DFT results

Crystal; Functional; Binding energy Eb of adsorbed NH3 [kJ mol⁻¹]; Binding energy Eb of adsorbed H2O [kJ mol⁻¹]; Density (calc.) [g/cm³]; Pore-limiting diameter (PLD) [Å]
Cd-substituted ATO-type GaPO4 in the H form; PBE-D4; 124; 68.2; 3.04; 3.6